DFT results

compound	symmetry	case	functional	remark	result
InP	F-43m, no. 216	recoil event initiated on the phosphorus sublattice, individual trajectory, 144-atom cell, T = 0 K, struck atom bound to 4 In atoms and given 17.2 eV of kinetic energy, directed about 3° from [-1-1-1] and 3° from the direction of a bonding partner, In atom 2.5 Å forward along the recoil axis at a lateral offset of 0.1 Å	DFT (r2SCAN)	not checked against measurements; may be off, as a trajectory didn't conserve energy well	trajectory maximum of E_pot − E_pot(perfect crystal) 14.71 eV
HfO2	-	recoil event initiated on the oxygen sublattice, baddeleyite-type monoclinic cell, a < b < c, β = 99°, recoil atom bonded to 3 Hf, 192-atom supercell at 0 K, PKA direction [0.28 -0.91 -1], 45° off the direction to a bonded neighbour, impact parameter 0.3 Å to the O atom 2.5 Å ahead, single trajectory, PKA energy 39.1 eV	r2SCAN molecular dynamics	the pseudopotentials are a few % off in the closest collision	excess potential energy over the defect-free crystal at t = 314.31 fs 16.10 eV; excess potential energy over the defect-free crystal at t = 468.05 fs 13.45 eV
WSe2	-	recoil event initiated on the tungsten sublattice, 2H, atom with 6 Se neighbours, 150-atom supercell, 0 K, lattice constants from r2SCAN+rVV10, PKA direction ≈3° from [-1010], 38° from the direction to a bonded neighbour, path passing 1.6 Å from the W atom 2.9 Å along it, one MD run with a 42.8 eV PKA	RPBE on r2SCAN geometries	not checked against measurements	trajectory maximum of E_pot − E_pot(perfect crystal) 30.70 eV
InGaZnO4	-	recoil event initiated on the oxygen sublattice, layered, ordered Ga/Zn sites, lattice constants b < a < c, 1 Ga + 3 In neighbours, 182 atoms, T = 0 K, PKA direction [-0.93 1 -0.13], 51° from the nearest bond direction, impact parameter 0.7 Å on the O atom 3.3 Å along the path, single run with E_PKA = 20.6 eV	DFT (r2SCAN)	not checked against measurements; may be off, as a trajectory didn't conserve energy well	trajectory maximum of E_pot − E_pot(perfect crystal) 15.54 eV
BN	-	recoil event initiated on the nitrogen sublattice, hexagonal BN structure, bonded to 3 B, 192-atom cell at 0 K, at r2SCAN+rVV10's lattice, kicked about 3° off [10-10], 57° from pointing at a bonded neighbour, on a line that passes 0.1 Å from the B atom 2.9 Å ahead, one trajectory after a recoil of 32.6 eV	DFT (r2SCAN)	not checked against measurements	trajectory maximum of E_pot − E_pot(perfect crystal) 24.93 eV
AlF3	-	recoil event initiated on the aluminum sublattice, α-AlF3, 6 F neighbours, 176-atom supercell at 0 K, PKA direction [1 -0.14 -0.86 -0.18], 22° from the closest bond direction, impact parameter 0.5 Å with the F atom 4.1 Å ahead, single trajectory at E_PKA = 56.3 eV	r2SCAN molecular dynamics	-	excess potential energy over the defect-free crystal at t = 3.37 fs 9.14 eV; excess potential energy over the defect-free crystal at t = 5.11 fs 18.98 eV; excess potential energy over the defect-free crystal at t = 7.07 fs 13.63 eV; excess potential energy over the defect-free crystal at t = 10.78 fs 15.24 eV; excess potential energy over the defect-free crystal at t = 16.58 fs 23.00 eV; excess potential energy over the defect-free crystal at t = 24.55 fs 21.62 eV
GaN	P63mc	recoiling Ga atom, wurtzite structure, bonded to 4 N, 192-atom cell at 0 K, kicked about 3° off [11-20], 33° from pointing at a bonded neighbour, on a line that passes 0.2 Å from the Ga atom 3.2 Å ahead, one trajectory after a recoil of 74 eV	PBEsol on r2SCAN geometries	not checked against measurements; the pseudopotentials are a few % off in the closest collision	trajectory maximum of E_pot − E_pot(perfect crystal) 46.53 eV
InGaAs2	-	recoiling As atom, CuAu-ordered zinc blende structure, bonded to 2 Ga and 2 In, 144-atom cell at 0 K, kicked about 3° off [1-11], 5° from pointing at a bonded neighbour, on a line that passes 0.2 Å from the Ga atom 2.5 Å ahead, one trajectory after a recoil of 9.95 eV	r2SCAN molecular dynamics	-	excess potential energy over the defect-free crystal at t = 7.46 fs 0.97 eV; excess potential energy over the defect-free crystal at t = 9.8 fs 1.80 eV; excess potential energy over the defect-free crystal at t = 12.27 fs 2.96 eV; excess potential energy over the defect-free crystal at t = 18.07 fs 5.69 eV; excess potential energy over the defect-free crystal at t = 28.89 fs 3.65 eV; excess potential energy over the defect-free crystal at t = 39.48 fs 2.56 eV